Relaxed structures from a DFT study of Cr on Mo's site beside an adatom of H in free-standing monolayer 2H-MoTe2

They can include metastable forms and reference structures, such as a clean host or a free molecule. Learned potentials proposed many of the starting structures, and made any amorphous part.

A slab (CrHMo35Te72, charge +1, net moment 2 μB), relaxed in r2SCAN+rVV10:
109
Lattice="21.2375 0 0 -10.6187 18.3922 0 0 0 20" pbc="T T F"
Te 3.553 2.04 8.146
Te -1.772 5.136 8.129
Te 1.773 5.11 8.149
Te 3.548 8.175 8.149
Te 7.088 2.045 8.153
Te 10.618 2.047 8.166
Te 14.154 2.037 8.203
Te 17.691 2.033 8.249
Te 5.31 5.109 8.161
Te 8.849 5.112 8.156
Te 12.385 5.105 8.174
Te 15.926 5.105 8.186
Te -3.542 8.17 8.166
Te 0.006 8.168 8.165
Te 7.082 8.176 8.156
Te 10.615 8.175 8.157
Te 14.153 8.172 8.157
Te -5.304 11.232 8.155
Te -1.764 11.236 8.151
Te 1.775 11.235 8.156
Te 5.316 11.239 8.164
Te 8.844 11.249 8.177
Te 12.388 11.237 8.16
Te -7.067 14.292 8.16
Te -3.53 14.298 8.156
Te 0.007 14.301 8.162
Te 3.547 14.301 8.194
Te 7.075 14.317 8.187
Te 10.621 14.31 8.169
Te -8.816 17.354 8.155
Te -5.289 17.365 8.152
Te -1.763 17.367 8.155
Te 1.766 17.373 8.187
Te 5.285 17.361 8.215
Te -0.013 2.018 8.259
Te 8.859 17.43 8.338
Mo 3.575 0.002 9.954
Mo 7.093 0 9.95
Mo 10.603 0.006 9.965
Mo 1.834 3.095 9.961
Mo 5.316 3.054 9.95
Mo 8.848 3.071 9.956
Mo 12.377 3.06 9.978
Mo 15.904 3.08 10.007
Mo -1.809 3.185 9.988
Mo -3.519 6.128 9.968
Mo -0.01 6.111 9.956
Mo 3.534 6.141 9.951
Mo 7.082 6.133 9.952
Mo 10.611 6.135 9.958
Mo 14.153 6.142 9.965
Mo -1.769 9.2 9.952
Mo 1.784 9.192 9.951
Mo 5.312 9.193 9.956
Mo 8.848 9.194 9.957
Mo 12.385 9.193 9.955
Mo 15.922 9.193 9.954
Mo -7.071 12.248 9.954
Mo 3.541 12.238 9.964
Mo -3.532 12.253 9.95
Mo 0.003 12.254 9.954
Mo 7.065 12.268 9.977
Mo 10.631 12.266 9.964
Mo -8.83 15.306 9.965
Mo -5.298 15.322 9.951
Mo -1.764 15.324 9.954
Mo 1.758 15.32 9.974
Mo 5.308 15.326 10.011
Mo 8.854 15.257 10.001
Cr -10.429 18.333 9.979
Mo 3.521 18.384 10.012
Mo 6.944 18.389 10.106
Te 0.012 2.031 11.694
Te 7.083 2.043 11.749
Te 5.31 5.108 11.74
Te 0.008 8.175 11.738
Te -3.533 14.296 11.747
Te 8.99 17.371 11.709
Te 3.564 2.04 11.762
Te 10.597 2.048 11.765
Te 14.126 2.058 11.797
Te 17.706 2.182 11.81
Te 1.78 5.118 11.761
Te 8.843 5.113 11.753
Te 12.376 5.121 11.758
Te -1.756 5.174 11.811
Te 15.917 5.151 11.773
Te -3.539 8.187 11.75
Te 3.545 8.172 11.753
Te 7.08 8.17 11.752
Te 10.615 8.176 11.754
Te 14.152 8.185 11.758
Te -5.301 11.235 11.75
Te -1.767 11.236 11.752
Te 1.763 11.223 11.754
Te 5.307 11.221 11.765
Te 8.853 11.234 11.753
Te 12.398 11.231 11.754
Te -7.054 14.287 11.754
Te -0.013 14.29 11.759
Te 3.509 14.258 11.771
Te 7.08 14.283 11.807
Te 10.653 14.283 11.785
Te -8.782 17.352 11.777
Te -5.283 17.364 11.75
Te -1.78 17.363 11.756
Te 1.709 17.361 11.778
H 6.885 18.294 11.83
Te 5.116 17.262 11.871

A slab (CrHMo35Te72, charge +1, net moment 4 μB), relaxed in r2SCAN+rVV10:
109
Lattice="21.2375 0 0 -10.6187 18.3922 0 0 0 20" pbc="T T F"
Te -8.681 17.296 7.412
Te 7.11 2.049 7.544
Te -0.017 2.129 7.499
Te 3.58 2.053 7.507
Te -1.792 5.142 7.537
Te 1.783 5.136 7.532
Te 5.324 5.129 7.55
Te -5.225 17.357 7.52
Te 10.628 2.048 7.573
Te 14.147 2.034 7.604
Te 17.669 2.016 7.627
Te 8.859 5.121 7.56
Te 12.387 5.112 7.58
Te 15.916 5.102 7.598
Te -3.55 8.178 7.575
Te 0.001 8.179 7.572
Te 3.548 8.191 7.558
Te 7.087 8.189 7.568
Te 10.617 8.186 7.583
Te 14.151 8.178 7.573
Te -5.309 11.232 7.577
Te -1.763 11.237 7.567
Te 1.776 11.246 7.575
Te 5.315 11.25 7.594
Te 8.845 11.263 7.606
Te 12.372 11.251 7.584
Te -7.056 14.272 7.558
Te -3.517 14.292 7.56
Te 0.015 14.3 7.578
Te 3.557 14.316 7.628
Te 7.068 14.324 7.63
Te 10.572 14.347 7.617
Te -1.737 17.362 7.552
Te 1.768 17.368 7.587
Te 5.286 17.366 7.62
Te 8.929 17.465 7.976
Cr 0.506 0.148 9.163
Mo 7.119 -0.002 9.342
Mo 1.814 3.081 9.302
Mo 5.325 3.067 9.326
Mo -0.006 6.111 9.347
Mo 3.544 6.144 9.344
Mo -5.291 15.328 9.342
Mo -6.999 18.386 9.294
Mo 10.613 0.001 9.371
Mo 8.854 3.078 9.356
Mo 12.381 3.071 9.383
Mo 15.905 3.064 9.407
Mo 19.409 3.143 9.359
Mo -3.533 6.136 9.374
Mo 7.09 6.14 9.356
Mo 10.616 6.136 9.37
Mo 14.147 6.147 9.378
Mo -1.775 9.2 9.366
Mo 1.78 9.198 9.363
Mo 5.314 9.191 9.371
Mo 8.844 9.206 9.381
Mo 12.393 9.206 9.377
Mo 15.917 9.193 9.373
Mo 3.535 12.248 9.392
Mo -3.531 12.257 9.365
Mo 0.001 12.255 9.372
Mo 7.069 12.271 9.409
Mo 10.625 12.286 9.4
Mo 14.154 12.257 9.372
Mo -8.815 15.318 9.351
Mo -1.762 15.328 9.362
Mo 1.758 15.334 9.393
Mo 5.318 15.343 9.448
Mo 3.506 18.382 9.411
Mo 17.503 0.018 9.519
Mo 8.789 15.222 9.507
Te -0.01 1.996 11.046
Te 3.558 2.036 11.105
Te 7.083 2.049 11.137
Te 1.78 5.087 11.13
Te 5.312 5.104 11.134
Te 0.005 8.161 11.144
Te -8.787 17.384 11.102
Te -5.272 17.379 11.132
Te 10.601 2.051 11.166
Te 14.125 2.053 11.197
Te 17.688 2.118 11.227
Te -1.761 5.139 11.182
Te 8.845 5.113 11.16
Te 12.378 5.12 11.174
Te 15.917 5.134 11.175
Te -3.541 8.181 11.168
Te 3.539 8.162 11.16
Te 7.078 8.166 11.169
Te 10.619 8.176 11.168
Te 14.154 8.182 11.18
Te -5.303 11.24 11.165
Te -1.77 11.234 11.168
Te 1.758 11.224 11.176
Te 5.295 11.211 11.186
Te 8.854 11.235 11.188
Te 12.396 11.239 11.181
Te -7.046 14.304 11.153
Te -3.534 14.306 11.152
Te -0.015 14.296 11.172
Te 3.508 14.287 11.195
Te 10.669 14.313 11.219
Te -1.769 17.368 11.163
Te 1.721 17.369 11.195
Te 7.014 14.233 11.275
Te 8.701 17.329 11.321
Te 5.171 17.359 11.294
H 7.745 16.738 12.588

A slab (CrHMo35Te72, charge +1), relaxed in HSE06:
109
Lattice="21.0747 0 0 -10.5374 18.2512 0 0 0 20" pbc="T T F"
Te 0.004 2.043 8.234
Te 3.518 2.036 8.178
Te 7.03 2.029 8.177
Te 10.542 2.032 8.183
Te 14.055 2.024 8.216
Te -1.755 5.089 8.18
Te 1.763 5.094 8.167
Te 5.272 5.076 8.174
Te 8.783 5.071 8.173
Te 12.295 5.065 8.187
Te 15.808 5.067 8.199
Te -3.512 8.112 8.181
Te 0.003 8.117 8.179
Te 3.518 8.118 8.171
Te 7.027 8.111 8.172
Te 10.537 8.11 8.174
Te 14.049 8.108 8.174
Te -5.264 11.149 8.173
Te 5.269 11.15 8.185
Te -1.752 11.155 8.171
Te 1.758 11.155 8.175
Te 8.774 11.152 8.187
Te 12.296 11.151 8.179
Te -7.008 14.184 8.16
Te -3.508 14.196 8.181
Te 0.006 14.198 8.182
Te 3.513 14.193 8.206
Te 7.003 14.184 8.197
Te 10.535 14.191 8.197
Te -8.781 17.236 8.234
Te -5.25 17.232 8.158
Te -1.749 17.24 8.174
Te 1.756 17.241 8.202
Te 17.567 2.011 8.268
Te 5.257 17.231 8.253
Te 8.761 17.235 8.299
Cr 0.01 0.029 10.006
Mo 3.584 0.01 9.97
Mo 10.528 0.006 9.975
Mo 14.027 -0.001 10.018
Mo 5.274 3.049 9.964
Mo 8.785 3.045 9.965
Mo 12.29 3.041 9.985
Mo -1.757 3.11 10.007
Mo 1.795 3.099 9.98
Mo 15.792 3.06 10.013
Mo -3.507 6.094 9.98
Mo 0.006 6.091 9.972
Mo 3.516 6.096 9.964
Mo 7.028 6.086 9.962
Mo 10.535 6.085 9.965
Mo 14.048 6.091 9.974
Mo -1.755 9.133 9.964
Mo 1.763 9.13 9.963
Mo 5.272 9.121 9.966
Mo 8.78 9.12 9.966
Mo 12.296 9.12 9.963
Mo 15.803 9.125 9.964
Mo -7.014 12.168 9.964
Mo -3.508 12.162 9.962
Mo 0.001 12.166 9.966
Mo 3.508 12.153 9.976
Mo 7.015 12.161 9.986
Mo 10.539 12.156 9.973
Mo -8.74 15.147 9.979
Mo 8.753 15.127 10.013
Mo -5.273 15.213 9.964
Mo -1.75 15.215 9.966
Mo 1.749 15.208 9.985
Mo 5.262 15.189 10.019
Mo -3.507 18.244 9.963
Mo 6.962 18.237 10.107
Te 7.028 2.029 11.749
Te -3.509 14.193 11.745
Te -8.737 17.229 11.738
Te 3.533 2.037 11.763
Te 10.523 2.035 11.766
Te 14.025 2.046 11.797
Te 0.03 2.064 11.764
Te 17.568 2.155 11.807
Te -1.742 5.13 11.792
Te 1.772 5.106 11.775
Te 5.274 5.077 11.751
Te 8.779 5.073 11.754
Te 12.285 5.081 11.761
Te 15.796 5.111 11.779
Te -3.512 8.13 11.758
Te 0.005 8.126 11.752
Te 3.517 8.116 11.756
Te 7.027 8.106 11.755
Te 10.538 8.11 11.753
Te 14.047 8.12 11.759
Te 1.747 11.144 11.76
Te 5.261 11.132 11.766
Te 8.784 11.136 11.761
Te 12.305 11.143 11.752
Te -5.262 11.15 11.753
Te -1.756 11.156 11.756
Te 7.006 14.147 11.818
Te -6.992 14.175 11.778
Te -0.013 14.187 11.763
Te 3.479 14.155 11.781
Te 10.568 14.157 11.78
Te 5.108 17.148 11.842
Te -5.241 17.229 11.771
Te -1.764 17.237 11.76
Te 1.704 17.231 11.784
Te 8.907 17.163 11.777
H 6.967 18.144 11.84

A slab (CrHMo35Te72, charge +1, net moment 2 μB), relaxed in HSE06:
109
Lattice="21.0747 0 0 -10.5374 18.2512 0 0 0 20" pbc="T T F"
Te 3.542 2.045 7.52
Te 0.011 2.146 7.485
Te 1.774 5.123 7.535
Te 5.282 5.089 7.549
Te -8.71 17.187 7.471
Te -5.236 17.231 7.537
Te 7.047 2.033 7.551
Te 10.548 2.03 7.565
Te 14.059 2.019 7.603
Te 17.561 1.983 7.622
Te -1.774 5.098 7.557
Te 8.792 5.075 7.563
Te 12.298 5.066 7.582
Te 15.803 5.058 7.581
Te -3.521 8.113 7.579
Te -0.004 8.126 7.563
Te 3.517 8.133 7.556
Te 7.031 8.118 7.57
Te 10.537 8.112 7.576
Te 14.046 8.108 7.578
Te -5.273 11.147 7.573
Te 12.285 11.147 7.587
Te -1.759 11.157 7.57
Te 1.755 11.161 7.574
Te 5.263 11.152 7.576
Te 8.776 11.156 7.606
Te -7.026 14.173 7.571
Te -3.51 14.19 7.567
Te 0.003 14.195 7.569
Te 3.521 14.2 7.616
Te 7.009 14.186 7.611
Te 10.499 14.191 7.619
Te -1.742 17.235 7.56
Te 1.759 17.237 7.587
Te 5.255 17.22 7.6
Te 8.813 17.242 7.845
Cr 0.306 0.173 9.196
Mo 3.549 0.018 9.308
Mo 7.037 0.001 9.339
Mo 8.791 3.046 9.349
Mo 1.8 3.089 9.307
Mo 5.279 3.051 9.327
Mo -0.004 6.09 9.343
Mo 3.524 6.108 9.34
Mo 7.031 6.085 9.349
Mo -5.271 15.214 9.345
Mo 10.533 0.009 9.361
Mo 12.29 3.035 9.371
Mo 15.814 3.048 9.391
Mo -1.755 3.091 9.362
Mo 10.539 6.085 9.362
Mo 14.057 6.082 9.37
Mo 17.556 6.078 9.367
Mo -1.757 9.129 9.358
Mo 1.756 9.127 9.354
Mo 5.267 9.124 9.36
Mo 8.781 9.115 9.371
Mo 12.292 9.117 9.371
Mo 15.799 9.125 9.366
Mo 3.511 12.15 9.376
Mo -3.517 12.164 9.359
Mo -0.005 12.171 9.362
Mo 6.992 12.151 9.39
Mo 10.546 12.161 9.394
Mo 14.05 12.154 9.369
Mo -1.754 15.209 9.355
Mo 1.738 15.21 9.376
Mo 5.276 15.221 9.419
Mo 12.297 15.187 9.364
Mo 3.511 18.235 9.393
Mo 8.724 15.072 9.481
Mo 6.886 18.237 9.47
Te 0.024 2.047 11.079
Te 3.526 2.035 11.106
Te 7.026 2.033 11.125
Te 1.774 5.087 11.125
Te 5.273 5.07 11.128
Te 8.78 5.068 11.144
Te -3.513 8.117 11.15
Te 0.002 8.113 11.14
Te 3.511 8.112 11.146
Te 7.02 8.099 11.149
Te -1.761 11.155 11.149
Te -7.009 14.193 11.148
Te -3.518 14.201 11.138
Te -1.765 17.24 11.142
Te -8.78 17.258 11.107
Te -5.267 17.251 11.124
Te 10.526 2.032 11.155
Te 14.039 2.034 11.168
Te 17.575 2.058 11.192
Te -1.751 5.104 11.157
Te 12.29 5.071 11.153
Te 15.803 5.082 11.17
Te 10.537 8.102 11.16
Te 14.05 8.109 11.16
Te 1.741 11.144 11.153
Te 5.245 11.12 11.173
Te 8.775 11.132 11.165
Te 12.307 11.134 11.169
Te -5.265 11.151 11.157
Te 6.954 14.106 11.241
Te -0.018 14.192 11.158
Te 3.482 14.177 11.165
Te 10.58 14.163 11.207
Te 1.722 17.237 11.164
Te 5.169 17.215 11.249
Te 8.66 17.146 11.289
H 7.66 16.579 12.529

A slab (CrHMo35Te72, charge +1, net moment 2 μB), relaxed in HSE06:
109
Lattice="21.0747 0 0 -10.5374 18.2512 0 0 0 20" pbc="T T F"
Te -1.76 5.112 8.123
Te 1.76 5.087 8.145
Te -5.237 17.229 8.15
Te -0.013 2.036 8.245
Te 3.524 2.025 8.153
Te 7.035 2.031 8.156
Te 10.538 2.034 8.169
Te 14.045 2.021 8.206
Te 5.27 5.074 8.162
Te 8.782 5.076 8.158
Te 12.292 5.067 8.179
Te 15.806 5.067 8.19
Te -3.515 8.113 8.167
Te 0.005 8.112 8.168
Te 3.522 8.12 8.15
Te 7.029 8.116 8.157
Te 10.534 8.115 8.161
Te 14.044 8.111 8.159
Te -5.261 11.146 8.156
Te -1.749 11.154 8.152
Te 1.76 11.153 8.157
Te 5.272 11.154 8.166
Te 8.774 11.167 8.182
Te 12.294 11.153 8.162
Te -7.002 14.177 8.156
Te -3.498 14.19 8.157
Te 0.008 14.194 8.165
Te 3.518 14.194 8.201
Te 7.009 14.204 8.189
Te 10.541 14.206 8.177
Te -8.726 17.21 8.15
Te -1.746 17.235 8.156
Te 1.751 17.242 8.192
Te 5.232 17.226 8.211
Te 17.562 2.014 8.266
Te 8.766 17.283 8.334
Mo 7.044 -0.001 9.945
Mo 5.276 3.036 9.944
Mo 3.507 6.102 9.944
Mo 7.028 6.09 9.946
Mo -1.756 9.135 9.947
Mo 1.771 9.128 9.945
Mo 15.799 9.124 9.949
Mo -7.013 12.155 9.949
Mo -3.502 12.161 9.945
Mo 0.003 12.163 9.949
Mo -5.252 15.203 9.945
Mo -1.748 15.208 9.949
Mo -6.971 18.247 9.948
Mo 10.52 0.009 9.961
Mo 12.283 3.036 9.975
Mo 1.818 3.096 9.954
Mo 8.781 3.05 9.95
Mo 15.774 3.06 10.004
Mo -1.786 3.188 9.981
Mo -3.489 6.087 9.964
Mo -0.013 6.07 9.951
Mo 10.531 6.09 9.953
Mo 14.048 6.099 9.962
Mo 5.273 9.125 9.95
Mo 8.78 9.126 9.952
Mo 12.292 9.126 9.95
Mo 3.511 12.144 9.961
Mo 7.004 12.175 9.974
Mo 10.551 12.174 9.96
Mo 8.767 15.129 9.999
Mo -8.742 15.177 9.96
Mo 1.743 15.205 9.972
Mo 5.263 15.216 10.012
Cr -10.356 18.208 9.973
Mo 3.493 18.243 10.011
Mo 6.864 18.226 10.105
Te 3.535 2.026 11.742
Te 7.029 2.03 11.735
Te 0.012 2.05 11.695
Te 5.269 5.073 11.726
Te 8.775 5.077 11.74
Te 12.282 5.084 11.746
Te -3.512 8.13 11.739
Te 0.008 8.119 11.725
Te 3.519 8.115 11.74
Te 7.027 8.11 11.74
Te 10.535 8.116 11.741
Te 14.044 8.125 11.747
Te -5.258 11.149 11.738
Te 1.747 11.139 11.744
Te 12.305 11.147 11.742
Te -1.753 11.153 11.74
Te 8.785 11.15 11.74
Te -6.988 14.173 11.747
Te -3.502 14.187 11.735
Te -0.014 14.181 11.749
Te -5.233 17.228 11.74
Te -1.765 17.232 11.746
Te 8.905 17.226 11.708
Te 10.514 2.036 11.754
Te 14.016 2.044 11.789
Te 17.577 2.157 11.785
Te -1.743 5.148 11.806
Te 1.768 5.095 11.751
Te 15.798 5.114 11.762
Te 5.263 11.133 11.755
Te 3.478 14.146 11.761
Te 7.016 14.167 11.804
Te 10.576 14.177 11.768
Te -8.693 17.209 11.77
Te 1.689 17.23 11.769
H 6.807 18.095 11.833
Te 5.053 17.124 11.877

A slab (CrHMo35Te72, charge +1, net moment 4 μB), relaxed in HSE06:
109
Lattice="21.0747 0 0 -10.5374 18.2512 0 0 0 20" pbc="T T F"
Te -8.591 17.151 7.42
Te 3.551 2.036 7.522
Te -0.022 2.124 7.507
Te -1.78 5.11 7.541
Te 1.768 5.103 7.538
Te -5.176 17.219 7.529
Te 7.056 2.031 7.555
Te 10.544 2.031 7.581
Te 14.035 2.015 7.612
Te 17.532 2.004 7.642
Te 5.282 5.089 7.56
Te 8.79 5.081 7.57
Te 12.291 5.071 7.589
Te 15.793 5.063 7.606
Te -3.523 8.115 7.582
Te 0 8.116 7.582
Te 3.52 8.128 7.567
Te 7.032 8.124 7.576
Te 10.533 8.122 7.592
Te 14.04 8.114 7.58
Te -5.268 11.142 7.585
Te -1.75 11.149 7.575
Te 1.761 11.157 7.582
Te 5.27 11.16 7.603
Te 8.772 11.174 7.613
Te 12.277 11.162 7.591
Te -6.993 14.155 7.56
Te -3.488 14.179 7.568
Te 0.013 14.187 7.586
Te 3.524 14.202 7.637
Te 7 14.202 7.626
Te 10.492 14.236 7.634
Te -1.723 17.227 7.561
Te 1.749 17.232 7.593
Te 5.233 17.226 7.618
Te 8.831 17.312 7.97
Cr 0.497 0.141 9.175
Mo 5.285 3.043 9.329
Mo 1.804 3.073 9.306
Mo -0.009 6.064 9.35
Mo 3.514 6.099 9.347
Mo -5.249 15.203 9.345
Mo -6.93 18.241 9.299
Mo -3.469 18.247 9.346
Mo 10.531 0 9.373
Mo 12.282 3.045 9.384
Mo 15.775 3.042 9.408
Mo -1.813 3.138 9.362
Mo 8.786 3.053 9.358
Mo -3.505 6.091 9.375
Mo 7.034 6.093 9.358
Mo 10.534 6.088 9.371
Mo 14.037 6.1 9.379
Mo -1.763 9.129 9.367
Mo 1.765 9.128 9.365
Mo 5.273 9.117 9.373
Mo 8.773 9.135 9.382
Mo 12.297 9.135 9.377
Mo 15.795 9.119 9.374
Mo -3.504 12.16 9.366
Mo 0.001 12.158 9.374
Mo 3.504 12.151 9.393
Mo 7.01 12.178 9.411
Mo 10.54 12.18 9.399
Mo 14.046 12.164 9.372
Mo -8.721 15.191 9.354
Mo -1.748 15.207 9.364
Mo 1.74 15.215 9.393
Mo 5.277 15.219 9.446
Mo 3.473 18.234 9.411
Mo 17.346 0.004 9.514
Mo 8.691 15.095 9.499
Te -0.011 1.997 11.052
Te 3.53 2.02 11.099
Te 7.029 2.032 11.132
Te 1.765 5.055 11.13
Te 5.27 5.065 11.129
Te 0.003 8.1 11.138
Te -3.504 14.192 11.147
Te -8.692 17.231 11.109
Te -5.222 17.24 11.131
Te 10.518 2.034 11.161
Te 14.012 2.033 11.189
Te 17.551 2.103 11.211
Te -1.75 5.108 11.183
Te 8.776 5.073 11.154
Te 12.282 5.079 11.167
Te 15.793 5.095 11.168
Te -3.515 8.119 11.162
Te 3.511 8.1 11.155
Te 7.023 8.101 11.165
Te 10.536 8.113 11.161
Te 14.044 8.118 11.173
Te -5.263 11.15 11.157
Te -1.757 11.147 11.162
Te 1.743 11.136 11.172
Te 5.251 11.121 11.18
Te 8.783 11.147 11.182
Te 12.301 11.151 11.174
Te -6.982 14.183 11.155
Te -0.016 14.183 11.167
Te 3.477 14.175 11.186
Te 10.583 14.202 11.198
Te -1.753 17.232 11.159
Te 1.703 17.233 11.19
Te 6.95 14.118 11.276
Te 5.122 17.218 11.292
Te 8.616 17.187 11.3
H 7.677 16.614 12.58

A slab (CrHMo35Te72, charge +1), relaxed in HSE06:
109
Lattice="21.0747 0 0 -10.5374 18.2512 0 0 0 20" pbc="T T F"
Te 3.51 2.026 7.542
Te 7.019 2.021 7.531
Te 10.525 2.025 7.523
Te 17.543 2.046 7.528
Te -1.77 5.093 7.525
Te 1.753 5.09 7.519
Te 5.261 5.067 7.531
Te 8.772 5.063 7.532
Te 12.281 5.063 7.527
Te 15.791 5.074 7.53
Te -3.524 8.112 7.528
Te -0.008 8.111 7.534
Te 3.506 8.111 7.531
Te 7.017 8.1 7.523
Te 10.527 8.102 7.528
Te 14.039 8.104 7.53
Te -5.273 11.142 7.528
Te -1.762 11.149 7.531
Te 1.747 11.149 7.524
Te 5.254 11.134 7.525
Te 12.291 11.137 7.53
Te -7.011 14.171 7.524
Te -3.516 14.187 7.534
Te -0.007 14.188 7.524
Te 6.991 14.158 7.494
Te 10.544 14.167 7.528
Te -5.252 17.223 7.518
Te -1.759 17.23 7.531
Te 1.733 17.232 7.524
Te 5.221 17.224 7.495
Te 14.035 2.017 7.552
Te -0.004 2.059 7.565
Te 8.766 11.144 7.552
Te 3.512 14.193 7.562
Te -8.756 17.218 7.565
Te 8.771 17.23 7.676
Mo 10.53 0.002 9.318
Mo 17.373 0.043 9.337
Cr 0.121 0.069 9.347
Mo 5.268 3.041 9.322
Mo 8.775 3.032 9.318
Mo 12.269 3.038 9.32
Mo 1.779 3.099 9.331
Mo 15.8 3.056 9.327
Mo 19.276 3.093 9.33
Mo -0.005 6.08 9.323
Mo 3.504 6.087 9.32
Mo 7.014 6.081 9.318
Mo 10.53 6.078 9.317
Mo 14.036 6.078 9.319
Mo 17.547 6.089 9.323
Mo -1.768 9.121 9.319
Mo 1.749 9.129 9.319
Mo 5.268 9.116 9.319
Mo 8.767 9.104 9.32
Mo 12.283 9.115 9.319
Mo 15.796 9.119 9.319
Mo 3.506 12.139 9.321
Mo 14.048 12.15 9.323
Mo -3.521 12.158 9.319
Mo -0.002 12.165 9.318
Mo 6.982 12.168 9.327
Mo 10.548 12.153 9.327
Mo 8.724 15.022 9.338
Mo 12.318 15.145 9.329
Mo -5.273 15.205 9.323
Mo -1.756 15.2 9.319
Mo 1.729 15.216 9.321
Mo 5.305 15.228 9.328
Mo -6.963 18.242 9.331
Mo -3.513 18.24 9.32
Mo 3.493 18.212 9.327
Te 8.766 17.229 10.831
Te 3.52 2.031 11.113
Te 7.024 2.021 11.108
Te 10.522 2.025 11.114
Te 14.027 2.022 11.097
Te 0.004 2.084 11.11
Te 17.534 2.065 11.134
Te -1.77 5.102 11.126
Te 1.758 5.102 11.13
Te 5.264 5.07 11.108
Te 8.772 5.063 11.103
Te 12.279 5.065 11.109
Te 15.787 5.082 11.115
Te -3.524 8.115 11.112
Te -0.008 8.116 11.106
Te 3.506 8.113 11.107
Te 7.016 8.098 11.114
Te 10.527 8.1 11.11
Te 14.039 8.104 11.108
Te -5.27 11.14 11.112
Te -1.761 11.15 11.106
Te 1.745 11.148 11.114
Te 5.248 11.127 11.119
Te 8.765 11.135 11.097
Te 12.296 11.129 11.115
Te -7.003 14.166 11.126
Te -3.512 14.185 11.106
Te -0.009 14.186 11.114
Te 3.504 14.189 11.084
Te 10.557 14.151 11.134
Te -8.729 17.211 11.109
Te -5.239 17.221 11.13
Te -1.758 17.229 11.106
Te 1.724 17.23 11.118
Te 6.976 14.143 11.166
Te 5.2 17.219 11.165
H 8.659 17.174 12.506

A slab (CrHMo35Te72, net moment 3 μB), relaxed in HSE06:
109
Lattice="21.0747 0 0 -10.5374 18.2512 0 0 0 20" pbc="T T F"
Te -8.624 17.148 7.438
Te 3.54 2.029 7.538
Te -0.017 2.145 7.52
Te -1.779 5.125 7.548
Te 1.767 5.117 7.545
Te -5.191 17.215 7.54
Te 7.05 2.028 7.564
Te 10.545 2.028 7.59
Te 14.042 2.012 7.623
Te 5.276 5.087 7.569
Te 8.788 5.078 7.583
Te 12.294 5.068 7.603
Te 15.799 5.061 7.616
Te -3.522 8.119 7.594
Te -0.001 8.125 7.589
Te 3.518 8.132 7.576
Te 7.03 8.124 7.589
Te 10.535 8.119 7.599
Te 14.043 8.113 7.6
Te -5.264 11.142 7.592
Te -1.751 11.153 7.589
Te 1.759 11.16 7.592
Te 5.265 11.158 7.601
Te 8.774 11.171 7.631
Te 12.284 11.156 7.606
Te -7 14.155 7.588
Te -3.491 14.178 7.579
Te 0.012 14.188 7.592
Te 3.524 14.201 7.644
Te 7.011 14.208 7.643
Te 10.498 14.216 7.642
Te -1.728 17.225 7.575
Te 1.753 17.231 7.606
Te 5.241 17.222 7.619
Te 17.547 1.998 7.662
Te 8.851 17.312 7.944
Cr 0.474 0.147 9.187
Mo 5.282 3.043 9.336
Mo 1.8 3.095 9.314
Mo -6.942 18.232 9.309
Mo 10.532 0 9.381
Mo 8.785 3.047 9.366
Mo 12.284 3.039 9.393
Mo 15.779 3.042 9.416
Mo -1.796 3.16 9.37
Mo -3.504 6.097 9.386
Mo -0.011 6.08 9.359
Mo 3.512 6.106 9.355
Mo 7.027 6.09 9.366
Mo 10.535 6.088 9.382
Mo 14.045 6.093 9.391
Mo -1.761 9.131 9.377
Mo 1.763 9.131 9.373
Mo 5.268 9.125 9.38
Mo 8.778 9.123 9.391
Mo 12.29 9.127 9.39
Mo 15.803 9.125 9.387
Mo -7.013 12.143 9.387
Mo 3.507 12.147 9.399
Mo -3.506 12.16 9.378
Mo 0.001 12.164 9.383
Mo 6.989 12.163 9.414
Mo 10.551 12.175 9.412
Mo -8.747 15.185 9.369
Mo -5.24 15.204 9.357
Mo -1.747 15.201 9.373
Mo 1.738 15.209 9.4
Mo 5.268 15.225 9.449
Mo -3.48 18.245 9.353
Mo 3.483 18.232 9.419
Mo 8.722 15.089 9.509
Mo 6.823 18.232 9.514
Te -0.01 2.022 11.058
Te 3.521 2.016 11.099
Te 7.022 2.029 11.138
Te 1.764 5.069 11.14
Te 5.264 5.063 11.136
Te 0.005 8.108 11.15
Te -8.713 17.237 11.125
Te -5.235 17.239 11.139
Te 10.518 2.031 11.169
Te 14.02 2.029 11.196
Te 17.568 2.092 11.203
Te -1.748 5.121 11.194
Te 8.773 5.07 11.158
Te 12.285 5.075 11.174
Te 15.801 5.09 11.179
Te -3.512 8.122 11.173
Te 3.51 8.106 11.162
Te 7.019 8.101 11.168
Te 10.534 8.108 11.176
Te 14.047 8.116 11.178
Te -5.256 11.149 11.177
Te 1.744 11.14 11.177
Te 5.246 11.122 11.193
Te 8.778 11.145 11.181
Te 12.307 11.143 11.187
Te -1.755 11.15 11.17
Te -6.988 14.187 11.155
Te -3.504 14.192 11.159
Te -0.015 14.184 11.178
Te 3.48 14.173 11.189
Te 10.594 14.186 11.216
Te -1.759 17.232 11.161
Te 1.709 17.231 11.192
Te 6.956 14.12 11.267
Te 5.136 17.213 11.299
Te 8.656 17.186 11.295
H 7.699 16.602 12.562
